Computed values

ErMoO4Cl [C2/m] / r2SCAN / mean phonon frequency (Er): 124 cm-1 / mean phonon frequency (Mo): 306 cm-1 / mean phonon frequency (O): 435 cm-1 / mean phonon frequency (Cl): 169 cm-1